Computed values

Q: What does DFT (r2SCAN) give for Pd5Ag2Cu2Sn3 (Imm2, No. 44) (ε_[001] = -2.4%, uniaxial)?
A: The calculated band gap is 0.00 eV.

Q: What does AM05 give for CrAu5 (Cmmm) (-3.6% uniaxial strain along [010])?
A: The calculated band gap is 0.00 eV.

Task: estimate the DFT (PBEsol) result for MnCo2InN (P4/mmm, No. 123) (ε_[001] = +1.6%, uniaxial).
Answer: calculated band gap 0.00 eV

Task: estimate the evGW@r2SCAN result for 2H-SrNiO3 (under 6 GPa).
Answer: calculated band gap 3.98 eV